DFT results

Crystal, Symmetry, Case, Method, Remark, Result
SrY2Ga2, P4/mbm, -, r²SCAN, -, main component Vzz of the EFG tensor at Ga -5.16 ×10²¹ V/m²; electric field gradient asymmetry η at the gallium nucleus 0.56; magnitude of CQ(Ga) 21.3 MHz; highest Ga NQR frequency 11.2 MHz
Ti2FeCoSb2, P-4m2, -, r2SCAN+SOC, -, μ_orb of Fe (spins ∥ c) 0.048 μB; orbital moment per Fe atom (M ∥ a) 0.050 μB
Sb2Se3, C2/m, "gadolinium at the antimony position (Gd_Sb), 4i site, fractional coordinates 0.3, 0, 0.86, growth regime where this defect forms most readily", r2SCAN+rVV10 with HSE06 band edges, -, "formation energy (charge 0, Fermi level at VBM) 0.04 eV"
Ni9Cu2Zn, P4/mmm, -, r2SCAN+SOC, -, MAE per unit volume 0.013 MJ/m³; magnetic anisotropy energy (MAE) 0.0012 meV per magnetic atom
Mo2N, Pbcn, -, r²SCAN, -, lowest principal unscreened plasma frequency 2.99 eV; lowest plasmon energy ħω_pl 23.16 eV
Zr0.75Cr0.25O2, P21/c, random alloy, HSE, -, calculated band gap 2.60 eV
V4MnIr5, P4/mmm, -, r²SCAN, -, total DOS at the Fermi energy calculated with SOC 0.76 per eV per atom; binding energy per atom relative to free atoms (SOC included) 5.91 eV per atom
F-43m SiGe(110) on top of F-43m ZnS(110), -, -, r2SCAN+rVV10, -, potential step due to the interface dipole 0.34 eV
VFePd14, P4/mmm, -, r²SCAN, -, formation energy per atom -0.13 eV per atom
GePO3F, P21/c, -, r2SCAN+rVV10, -, rms displacement u_rms of O along [100] at T = 298 K 0.115 angstrom; √⟨u_b²⟩ of O at 298 K 0.127 angstrom; O c-axis RMS displacement at 298 K 0.137 angstrom; rms displacement u_rms of F along [100] at T = 298 K 0.159 angstrom; √⟨u_b²⟩ of F at 298 K 0.144 angstrom; F c-axis RMS displacement at 298 K 0.133 angstrom
CaMg2Rh3O8, R3m, -, r²SCAN, -, main component Vzz of the EFG tensor at Rh -2.43 ×10²¹ V/m²; electric field gradient asymmetry η at the rhodium nucleus 0.88
LaYbOs2Si2, P4mm, Os-189 Mossbauer data, r²SCAN, -, Os Mössbauer isomer shift with respect to the ¹⁸⁹Ir source 0.03 mm/s; eQV_zz(Os) 15.94 mm/s; main component Vzz of the EFG tensor at Os 22.4 ×10²¹ V/m²; electric field gradient asymmetry η at the osmium nucleus 0.15
BaIn2O4, P2_1/c, "native indium interstitial (In_i), at the defect's most favorable μ limit", r2SCAN with HSE06 band edges, further charges may be stable, "formation energy (charge +3, Fermi level at VBM) -3.67 eV; formation energy (charge +1, Fermi level at VBM) 0.44 eV"
SrIrSb2, Cmcm, -, r2SCAN+rVV10, -, magnitude of CQ(Ir) 167 MHz; highest Ir NQR frequency 83.7 MHz
C9H7AgN2, P21, "S on N's site, site 2a at 0.02 0.51 0.29", r2SCAN+rVV10 with HSE06 band edges, -, zero-phonon line for hole capture in charge state 0 1.89 eV; relaxation energy for hole capture in charge state 0 0.29 eV; mean phonon energy of the q → q + 1 hole-capture transition with q = 0 103 meV; vertical emission energy for radiative hole capture by the 0 state 1.60 eV; PL band width W(300 K) for hole capture by the 0 state 0.42 eV
InAlTe3, Cc, -, r2SCAN+rVV10, -, "single-axis rms displacement u_rms (In, 0 K) 0.044 angstrom; single-axis rms displacement u_rms (Al, 0 K) 0.056 angstrom; single-axis rms displacement u_rms (Te, 0 K) 0.043 angstrom"
CaB4O6F2, P-1, 300 K, r²SCAN, -, lattice thermal conductivity along the a axis within a single 100 nm grain 2.7 W/(m K); b-axis κph within one 100 nm crystallite 3.0 W/(m K); intragranular κ_lat along the c axis (grain size 100 nm) 1.2 W/(m K)
orthorhombic LaYO3, Pnma, Mg on Y's site, r2SCAN with HSE06 band edges, -, unpaired electron number in the q = +1 state 0.00; unpaired electron number in the q = 0 state 1; unpaired electron number in the q = -1 state 0.00
wadeite (K2ZrSi3O9), -, "barium at the potassium position (Ba_K), at the defect's most favorable μ limit", r2SCAN with HSE06 band edges, further charges may be stable, "formation energy (charge 0, Fermi level at VBM) 0.93 eV"
KAg2NpCl8, P-1, -, r2SCAN+rVV10 shifted to the HSE06 gap, -, long-wavelength index of refraction 3.67
Ca3AsP, P2_1/c, electrons in the conduction band, HSE06+SOC, -, maximum power factor divided by relaxation time at 900 K 18 ×10¹⁰ W/(m K² s)
Sc2ZrIr, Cmcm, -, r²SCAN, -, main component Vzz of the EFG tensor at Ir 31.6 ×10²¹ V/m²; electric field gradient asymmetry η at the iridium nucleus 0.06; magnitude of CQ(Ir) 624 MHz; highest Ir NQR frequency 312 MHz
Sr5Fe4MoO15, C2/m, -, r2SCAN+SOC, -, MAE per unit volume 0.012 MJ/m³; magnetic anisotropy energy (MAE) 0.0057 meV per magnetic atom
Tb/AlGaAs2(001) interface, -, -, r²SCAN, -, energy per unit interface area -2.83 J/m2